Computed values

Ta7Mo (P4/mmm, tetragonal)
functional: SevenNet-0 (machine-learned potential)
shear modulus (Hill average): 17.19 GPa
Young's modulus (Hill average): 50.17 GPa
elastic constant C11: 227.2 GPa
elastic constant C12: 200.5 GPa
elastic constant C13: 187.3 GPa
elastic constant C33: 240.1 GPa

Sc4PSeS2 (P2/m, monoclinic)
functional: BLYP
density of states within about 0.4 eV of the Fermi level: 0.486 states/eV per atom

barium iron niobate (P4/mmm, tetragonal), P4/mmm ordered phase, 67% dissimilar pairs
functional: PET-OMat-S (machine-learned potential)
energy relative to the Fm-3m order: 18.30 meV/atom

molybdenum hexafluoride (Im-3m, cubic), under 6 GPa
functional: MN15-L
remark: doubtful
hole mass (harmonic mean over directions): 1.103 m_e

Li3AsO4 (P-43n), +3% biaxial strain in the (001) plane
functional: LDA
hole mass (harmonic mean over directions): 1.744 m_e
energy relative to the unstrained cell: 8.465 meV/atom
mean in-plane stress, positive in tension: 4.309 GPa

Ir3Si (I4/mcm, tetragonal), (001)-plane biaxial strain: +4.5%, cell clamped out of plane
functional: PET-OMAD-S (machine-learned potential)
energy relative to the unstrained cell: 101.3 meV/atom
mean in-plane stress, positive in tension: 23.69 GPa

Hf3ZrSe3Te5 (P3m1, trigonal), under 4 GPa
functional: r²SCAN+D3(BJ)
lattice constant a: 3.794 Å
lattice constant c: 24.92 Å
density: 8.026 g/cm³
mean distance to the nearest neighbour: 2.744 Å
shortest distance from Te to its first shell of neighbours: 2.830 Å
longest distance from Te to its first shell of neighbours: 2.876 Å

C16H6N4O4 (P2_1, monoclinic)
functional: HSE06+D3(BJ)
lowest optical phonon at the zone centre (negative if imaginary): 23.21 cm⁻¹

K2AgAuS2 (Ama2)
functional: PBEsol
volume: 24.3 Å³ per atom

HfTi2VO8 (C222, orthorhombic)
functional: LDA
density of states within about 0.4 eV of the Fermi level: 0.343 states/eV per atom
spin polarisation near the Fermi level: 80.25 %
largest spin moment on one atom: 0.708 μB

HfZr2Ni4As4 (Pm, monoclinic)
functional: LDA
density of states within about 0.4 eV of the Fermi level: 0.407 states/eV per atom

CsLaSeTe (R3m, rhombohedral)
functional: HSE06
energy of formation: -1.86 eV per atom